According to PBE0-D3(BJ) on r2SCAN+rVV10 geometries, the reaction Ge-Ge + HF → Ge-F + H-Ge of one molecule with one Ge-Ge bond in vitreous GeSe (lowest found in a search over such bonds) (remark: the same calculation in r2SCAN+rVV10 missed its lab check on reaction energies; a learned potential made the glass) has a reaction energy relative to the gas-phase molecule and the pristine glass (negative = exothermic) of -0.06 eV.
At the optB88-vdW//rev-vdW-DF2 level, dissociative loss of Br from Al(CH3CH(CH2)CH3)2Br* to Al(CH3CH(CH2)CH3)2* + Br* on Al-terminated ZrAl3(110) of D0₂₃ type (remark: this method puts whole depositions too far uphill) shows a ΔE_rxn (species adsorbed separately) of -0.12 eV.
According to HSE06-D3(BJ)//r2SCAN+rVV10, the ligand transfer O* + SOF2 → O-SOF* + F*, which hands F to a top In atom (originally bonded to 5 O) on bare bixbyite In2O3(111) (1.78 nm² cell) (remark: not checked against measurements; a halogen has also taken the site of a surface O) has a best-site reaction energy, ΔEr, with the separated reactants as the zero of energy of -2.17 eV.
According to optB88-vdW//rev-vdW-DF2, cleavage of the AlH–dmap bond of adsorbed AlH(dmap) on the Al-terminated (100) surface of NiAl (dmap: 1-dimethylamino-2-propoxide) (remark: this method puts whole depositions too far uphill) has a ΔE_rxn (species adsorbed separately) of -0.13 eV.
At the RPBE//r2SCAN+rVV10 level, the etch step (*NH)2(*O)SiF + HCl(g) → (*NH)2SiClF + *OH (HCl breaking the Si-O back bond) on amorphous Si2N2O with 1.7 NH2, 3.4 OH and 3.4 NH per nm² (at the Si that starts bonded to F at 1.59, O at 1.64, N at 1.69 and N at 1.71 Å, whose 1.64 Å bond breaks, 1.18 nm² cell) (remark: not checked against measurements; one patch of a glass that a learned potential made; one site of one small amorphous model; the surface is metastable, as it has a lower form) shows an E(product) − E(separated reactants) at the best site found of 0.03 eV.
At the PBE0-D3(BJ) on r2SCAN+rVV10 geometries level, the reaction Si-O + CH3OH → Si-OCH3 + H-O of one molecule with one Si-O bond in vitreous La2Si2O7 (at one 1.62 Å bond picked for a low transition state, with the attacked Si bonded to 4 O, and the leaving O to 1 Si and 2 La at angles of 85° and 125° to the bond) (remark: the same calculation in r2SCAN+rVV10 missed its lab check on reaction energies; a learned potential made the glass; other bonds change too; the search is unsure in glasses with a metal) shows a reaction energy relative to the gas-phase molecule and the pristine glass (negative = exothermic) of -0.53 eV.
At the r2SCAN+rVV10//rev-vdW-DF2 level, CH3N(CH2)CH2CH2N* → CH2N(CH2)CH2CH2N* + H* on the Al-terminated Ni2Al3(10-11) surface (remark: not checked against measurements) shows a ΔE_rxn (species adsorbed separately) of -0.16 eV.
At the HSE06-D3(BJ)//r2SCAN+rVV10 level, the reaction Zr(NMe2)4 → Zr(NMe2)3* + NMe2* (dissociative adsorption) on bare monoclinic ZrO2(-111) (1.33 nm² cell) (remark: not checked against measurements; other bonds change too) shows an E_rxn of the product vs. separated reactants of -3.25 eV.
At the r2SCAN+rVV10//rev-vdW-DF2 level, the NH3* + O* → NH2* + OH* step on the (101) facet of θ-phase CuAl2 with Al/Cu termination (remark: not checked against measurements) shows a ΔE_rxn (species adsorbed separately) of 0.24 eV.
At the r2SCAN+rVV10 level, the etch step (*N)SiF3 + CHF3(g) → *N(CHF2) + SiF4(g) (CHF3 breaking the last Si-N back bond; once the site has reacted with 2 HF) on amorphous Si3N4 with 4.3 F and 4.3 NH per nm² (at the Si that starts bonded to F at 1.57, F at 1.58, F at 1.58 and N at 1.67 Å, whose 1.67 Å bond breaks, 1.16 nm² cell) (remark: not checked against measurements; its edge-sharing tetrahedra may be unusually reactive; one patch of a glass that a learned potential made; one site of one small amorphous model; the surface is metastable, as it has a lower form) shows a relative energy of the separated products (separated reactants = 0) of -0.59 eV, an energy change on forming the adsorbed products from the separated reactants of -0.98 eV and an energy required to desorb the volatile reaction product of 0.39 eV.
According to optB88-vdW//rev-vdW-DF2, the splitting of surface-bound CH3CH(CH3)N into surface-bound CH3C(CH3)N and one hydrogen adatom on the nickel/silicon-terminated (010) face of NiSi (b the shortest axis, c the longest) (remark: not checked against measurements) has a ΔE_rxn (species adsorbed separately) of 0.19 eV.
According to rev-vdW-DF2//r2SCAN+rVV10, the etch step (*O)3Si(OH) + HF(g) → (*O)2SiF(OH) + *OH (HF breaking the Si-O back bond, with a neighbouring group of the surface as the proton's relay) on amorphous SiO2 with 1.4 free OH per nm² (at the Si that starts bonded to O at 1.62, O at 1.64, O at 1.64 and O at 1.66 Å, whose 1.64 Å bond breaks, 1.45 nm² cell) (remark: not checked against measurements; one patch of a glass that a learned potential made; one site of one small amorphous model; other bonds change too; the surface is metastable, as it has a lower form) has a product energy minus the sum of the isolated reactant energies of -0.85 eV.
According to RPBE//r2SCAN+rVV10, the ligand transfer F* + Si(CH3)3(OCH3) → OCH3* + SiF(CH3)3, which hands OCH3 to a top Al atom (originally bonded to 3 O and 3 F) on fluorinated α-Al2O3(0001), with 15.3 F per nm² (1.37 nm² cell) (remark: not checked against measurements; a surface atom is also pulled from its site; the product has a lower form) has a ΔEr from isolated reactants to desorbed products of 1.63 eV and a reaction energy of the product desorption step of 0.19 eV.
At the RPBE//rev-vdW-DF2 level, the formation of Mo(PF3)4* and PF3* from Mo(PF3)5* on the Mo/N-terminated (001) facet of β-phase Mo2N (remark: this method puts whole depositions too far uphill) shows a ΔE_rxn (species adsorbed separately) of -1.31 eV.
At the r2SCAN+rVV10//rev-vdW-DF2 level, N2H4(ads) → 2 NH2(ads) on Mo(110) with 5.3 preadsorbed Cl atoms per nm² (1.12 nm² cell) (remark: not checked against measurements) shows a ΔE_rxn (species adsorbed separately) of -2.42 eV.
According to r2SCAN+rVV10//rev-vdW-DF2, the reaction H2O* + O* → 2 OH* on Si-terminated TaSi2(10-12) precovered with 11.8 O per nm² (1.53 nm² cell) (remark: not checked against measurements; the surface itself rearranges; the layer rearranges into a lower form than its reference; the layer has a lower arrangement that the search missed) has a ΔE_rxn (species adsorbed separately) of -1.59 eV.
According to RPBE//rev-vdW-DF2, the elementary step Al(CH3)3Cl* + * → Al(CH3)3* + Cl* on Ni(111) (remark: this method puts whole depositions too far uphill; a bond is so stretched that an adsorbate may be little more than its pieces) has a ΔE_rxn (species adsorbed separately) of -0.18 eV.
At the optB88-vdW//rev-vdW-DF2 level, the reaction Ir(CH2CHCH2)(CO)2* → Ir(CH2CHCH2)(CO)* + CO* on Ir(100) (remark: this method puts whole depositions too far uphill) shows a ΔE_rxn (species adsorbed separately) of -0.48 eV.
According to rev-vdW-DF2, the dissociation of adsorbed N2H4 to adsorbed NH2NH and H on Rh(211) with 1.7 preadsorbed acetylacetonate ligands per nm² (1.78 nm² cell, acac: acetylacetonate) (remark: not checked against measurements) has a ΔE_rxn (species adsorbed separately) of -0.14 eV.
At the r2SCAN+rVV10 level, the reaction Ge-Se + HF → Ge-F + H-Se of one molecule with one Ge-Se bond in vitreous GeSe2 (at one 2.41 Å bond picked as typical, with the attacked Ge bonded to 4 Se, and the leaving Se to 2 Ge at an angle of 103° to the bond) (remark: this method missed its lab check on reaction energies; a learned potential made the glass; includes a lasting rearrangement of the glass) shows a reaction energy relative to the gas-phase molecule and the pristine glass (negative = exothermic) of 0.37 eV.
At the optB88-vdW//rev-vdW-DF2 level, the reaction Ru(hfac)2(CO)2* → Ru(hfac)(CO)2* + hfac* on Ru(0001) (hfac: hexafluoroacetylacetonate) (remark: this method puts whole depositions too far uphill) shows a ΔE_rxn (species adsorbed separately) of -1.40 eV.
According to optB88-vdW//rev-vdW-DF2, the elementary step *SiBrCl → *SiBr + *Cl on tetragonal-phase MoSi2(110) with mixed Mo/Si termination (remark: not checked against measurements) has a ΔE_rxn (species adsorbed separately) of -0.34 eV.
At the RPBE//rev-vdW-DF2 level, the reaction Al(C2H5)F2* → AlF2* + C2H5* on Al/Ru-terminated RuAl(110) (remark: this method puts whole depositions too far uphill) shows a ΔE_rxn (species adsorbed separately) of -0.16 eV.
At the RPBE//rev-vdW-DF2 level, the reaction Ti(N(CH3)2)4* → Ti(CH3NCH2)(N(CH3)2)3* + H* on Si/Ti-terminated Ti5Si3(0001) (remark: this method puts whole depositions too far uphill; the program warned about an electronic state) shows a ΔE_rxn (species adsorbed separately) of -0.88 eV.